Calculated properties

Compound, Symmetry, Case, experiment, Method, Remark, Result
orthorhombic MgIrIn2, Cmcm, (001) facet, -, r²SCAN, -, surface formation energy 1.1 J m-2
wurtz-stannite copper zinc silicon sulfide, -, -, "band gap 2.94 eV (orthorhombic, wurtzite-derived)", HSE, -, calculated bandgap 2.7 eV
trigonal Mg2CdO3, P-3m1, -, -, r²SCAN, -, ρ_calc 5.49 g/cm³; decomposition energy (negative if stable) 53 meV per atom; cohesive energy (E_coh) 4.52 eV/atom
orthorhombic Na2Ga2GeS6, Fdd2, -, -, perturbation theory (r2SCAN), -, optical dielectric constant (AMSET input) 4.3
hexagonal Ru2B3, P6_3/mmc, -, "density 8.32 g/cm³ (hexagonal, theoretical density)", r²SCAN, -, ρ_calc 8.33 g/cm³; decomposition energy (negative if stable) -28 meV per atom; cohesive energy (E_coh) 6.59 eV/atom; DOS at the Fermi level 0.19 per eV per atom
orthorhombic Zn3Te2Se, Imm2, temperature: 300, -, GGA-PBEsol, -, "phonon thermal conductivity κ_ph in the best heat-conducting direction at room temperature (Boltzmann transport, PBEsol functional) 11.29 W/mK; average lattice thermal conductivity of the isotopically pure crystal at room temperature (BTE, PBEsol) 11.28 W/mK; relative contribution of four-phonon processes to the scattering of heat-carrying modes at room temperature, from the Boltzmann transport equation with the PBEsol functional 15.7 %; thermal-conductivity-weighted median phonon mean free path Λ_50 at room temperature (Boltzmann transport, PBEsol) 162.2 nm; κ_lat (a axis, 300 K, PBEsol BTE) 11.29 W/mK; PBEsol phonon thermal conductivity in the b direction at room temperature from Boltzmann transport theory 10.69 W/mK"
LaScGe2O7, P21/c, -, -, HSE, -, calculated bandgap 5.5 eV
cubic Ta3Ru4Cu, Im-3m, (211) facet, -, r²SCAN, -, surface formation energy 2.9 J m-2
orthorhombic YBe2B4O8(BO3), Pna2_1, -, -, r²SCAN, -, net spin moment 0.0 Bohr magnetons per atom
rhombohedral ZnInAsSe, R3m, -, -, HSE, -, net spin moment 0.0 Bohr magnetons per atom
La3Al11, Immm, -, -, anisotropic Eliashberg theory in r2SCAN, -, "anisotropic Eliashberg T_c (r2SCAN, with any spin-orbit correction) 0.0 K"
rhombohedral Sc2(CN2)3 (scandium carbodiimide), R-3c, -, -, HSE, -, calculated min. direct gap 4.75 eV; ρ_calc 2.34 g/cm³; decomposition energy (negative if stable) -26 meV per atom
monoclinic K3Ca(HPO4)(PO4), Cm, -, -, BSE on r2SCAN, -, linear dichroism in O K-edge XAS 1.63 Mb; BSE depth of the lowest-energy O K-edge XAS peak below the CBM 0.2 eV
Nd2CdO2Se2, P42/nmc, -, -, r2SCAN+rVV10, -, E_f -2.6 eV/atom
tetragonal Ca3Fe2Zr2SiO12, I4_1/acd, -, -, r2SCAN+U, -, net spin moment 0.0 Bohr magnetons per atom
tetragonal MgHgCd2Se4, I-42m, -, -, r2SCAN with spin-orbit coupling, -, r2SCAN overall share of valence-band-edge spins along a single axis 50 %; spin splitting at the bottom of the conduction band with the r2SCAN meta-GGA 0.000 meV; CBM k-linear spin-splitting strength (r2SCAN+SOC) 0.03 eV Å; Rashba-like share of the spin pattern at the bottom of the conduction band (r2SCAN meta-GGA) 0.00 %; valley splitting at the valence band maximum (r2SCAN) 0.000 meV
tetragonal Ta4GaSi, P4/mcc, -, -, r²SCAN, -, ⟨ε_2^inter⟩ (λ = 800–2500 nm) 27.5; mean absorption cross section per unit volume of a small sphere in water at wavelengths from 700 to 1350 nm 4.8 μm² per μm³; mean absorption cross section per unit volume of a small sphere in water at wavelengths from 400 to 700 nm 11.7 μm² per μm³
orthorhombic Sb4Se3, Pnma, -, -, r2SCAN+D4, -, K_0 10 GPa
orthorhombic NbI4 (niobium tetraiodide), Cmc2_1, -, "density 5.6 g/cm³ (orthorhombic, 298 K)", r2SCAN+rVV10, -, ρ_calc 5.49 g/cm³; decomposition energy (negative if stable) -7 meV per atom; cohesive energy (E_coh) 3.06 eV/atom
rhombohedral La2GaAlO6, R-3, -, -, HSE, -, calculated min. direct gap 5.86 eV; calculated band gap with SOC 5.78 eV
tetragonal Ba3PbCl4F4, P4mm, -, -, the Bethe-Salpeter equation for an X-ray absorption spectrum (on r2SCAN's bands), at one of Cl's 4 sites, BSE absorption cross-section at the first Cl K-edge peak 0.24 Mb
B3 aluminum phosphide, -, -, -, BSE on r2SCAN, -, linear dichroism in P K-edge XAS 0.00 Mb; BSE depth of the lowest-energy P K-edge XAS peak below the CBM -2.1 eV
triclinic CdSnGeSbP, P1, "carriers: holes, per-atom: 0.05", -, r²SCAN, -, "r2SCAN superconducting transition temperature at a doping of 0.05 holes per atom 0.0 K; superconducting critical temperature T_c at a hole doping of 0.05 per atom (anisotropic theory, r2SCAN) 0.0 K; e-ph coupling parameter for 0.05 doped holes per atom using the r²SCAN functional 0.31; logarithmic average frequency of the Eliashberg function α²F(ω) from r2SCAN with 0.05 doped holes per atom 9.8 meV"
tetragonal ZrIn, P4/mmm, -, -, r²SCAN, -, E_f -0.4 eV/atom
Cu4Au3Al2, P-1, (122) surface, -, r²SCAN, -, surface formation energy 1.2 J m-2
tetragonal Ag2HgGeSe4, I-4, -, -, HSE, -, calculated bandgap 0.8 eV
cubic Ta2WRu, Fm-3m, -, -, "linear response in PBEsol, with spin-orbit coupling", -, EPC constant λ calculated with SOC 0.12
Rb2SeO4, Pnma, -, -, r²SCAN, -, K_0 27 GPa
tetragonal Ti4NbIn3, I4/mmm, -, -, r2SCAN+rVV10, -, net spin moment 0.0 Bohr magnetons per atom
orthorhombic CaBeO2, P2_12_12_1, temperature: 300, -, HSE, -, "phonon thermal conductivity in the direction of highest conductivity at room temperature from HSE06 Boltzmann transport calculations 5.17 W/mK; average isotopically pure lattice thermal conductivity at room temperature (BTE, HSE06) 4.84 W/mK; proportion of heat-carrying phonon scattering due to 4-phonon interactions at room temperature (Peierls-Boltzmann equation, HSE06 hybrid functional) 4.0 %; phonon MFP at 50% of cumulative κ_L at room temperature from the HSE06 Boltzmann transport equation 22.8 nm; lattice thermal conductivity along the a axis at room temperature from the Boltzmann transport equation with HSE06 4.75 W/mK; lattice thermal conductivity along the b axis at room temperature from the Boltzmann transport equation with HSE06 5.17 W/mK"
tetragonal CoHf2N2, I4/mmm, -, -, r²SCAN, -, ρ_calc 12.64 g/cm³; decomposition energy (negative if stable) -21 meV per atom; cohesive energy (E_coh) 6.96 eV/atom; DOS at the Fermi level 0.18 per eV per atom
tetragonal Tl2AlF5, P4/mmm, (100) facet, -, r2SCAN+rVV10, -, valence band maximum below the vacuum level 6.5 eV